DFT results

Calculations on Bi_(Ge,Si) at the C49-TiSi2(010)/Si0.5Ge0.5(001) interface (sheet concentration of 1.62×10¹⁴ atoms/cm²) with HSE06 (remark: the reference site may not be converged; a lone dopant may differ; an idealized interface; the same calculation in r2SCAN failed its lab check) yield a partition energy (inside C49-TiSi2 less inside Si0.5Ge0.5) of 1.35 eV.